Simulation summary

r2SCAN meta-GGA predicts that Br at the S position (Br_S) (next to 3 Hg and 1 Mg) in MgHg2S3 (Cmc2_1) (1/18 substitution) has a lattice parameter a of 12.44 Å, a b-axis lattice constant of 7.199 Å, a lattice parameter c of 6.818 Å, a mean dopant–neighbour distance over the 4 closest atoms of 2.942 Å and a change in cell volume per atom of 2.451 %.
r2SCAN meta-GGA predicts that InAl7P2As6 (Pm) has a lattice parameter a of 6.958 Å, a b-axis lattice constant of 4.018 Å and a lattice parameter c of 13.30 Å.
r2SCAN meta-GGA predicts that Ca2Ti3O8 (C2/m) has a lattice parameter a of 11.13 Å, a b-axis lattice constant of 6.070 Å and a lattice parameter c of 5.050 Å.
r2SCAN+D3(BJ) predicts that Ti2PS2 (R-3m) has a lattice parameter a of 3.436 Å and a lattice parameter c of 25.66 Å.
DFT (PBEsol) predicts that Co at the Ru position (Co_Ru) in Ba3SrRu2O9 (P-3m1) (1/6 substitution) (remark: doubtful) has a lattice parameter a of 5.780 Å, a lattice parameter c of 7.334 Å, a mean dopant–neighbour distance over the 6 closest atoms of 1.922 Å and a change in cell volume per atom of 0.225 %.
DFT (PBEsol) gives N at the O position (N_O) (site 1 of 2) in Ba2SrFeO6 (I4/m) (1/24 substitution) a lattice parameter a of 5.896 Å, a lattice parameter c of 8.405 Å, an average distance from the impurity site to its closest neighbour of 1.850 Å and a change in cell volume per atom of 0.439 %.
r2SCAN meta-GGA predicts that Y3Ag8 (C2/m) has a lattice parameter a of 9.584 Å, a b-axis lattice constant of 4.238 Å, a lattice parameter c of 11.47 Å, a calculated density of 8.360 g/cm^3, an average nearest-neighbour interatomic distance of 2.970 Å and a lattice angle β of the conventional cell of 105.5 degrees.
r2SCAN meta-GGA predicts that Mn at the Nb position (Mn_Nb) (site 3 of 3) in TaNb5Mo6 (C2/m) (1/10 substitution) has a lattice parameter a of 7.846 Å, a b-axis lattice constant of 13.57 Å, a lattice parameter c of 4.532 Å, a mean dopant–neighbour distance over the 8 closest atoms of 2.724 Å and a change in cell volume per atom of -1.596 %.
DFT (PBEsol) gives Mn at the Co position (Mn_Co) in fct CoPt (6.25% Mn doping) a lattice parameter a of 2.664 Å, a lattice parameter c of 3.669 Å, a mean dopant–neighbour distance over the 12 closest atoms of 2.660 Å and a change in cell volume per atom of 0.546 %.
r2SCAN meta-GGA predicts that NbZnGa (P4/nmm) has a lattice parameter a of 3.690 Å, a lattice parameter c of 6.841 Å, a calculated density of 8.128 g/cm^3, an average nearest-neighbour interatomic distance of 2.581 Å and a minimum interatomic distance of 2.566 Å.
r2SCAN meta-GGA gives TiNiPt2Al2 (Pm) a lattice parameter a of 3.864 Å, a b-axis lattice constant of 3.918 Å, a lattice parameter c of 5.922 Å, a calculated density of 10.79 g/cm^3, an average nearest-neighbour interatomic distance of 2.567 Å and an average bond length from Ni to its 12 closest atoms of 2.698 Å.
r2SCAN meta-GGA predicts that Ti substituting for Nb in NbRh2Pt (P4/mmm) (1 in 8) has a lattice parameter a of 3.923 Å, a lattice parameter c of 3.832 Å, a mean dopant–neighbour distance over the 12 closest atoms of 2.749 Å and a change in cell volume per atom of -0.463 %.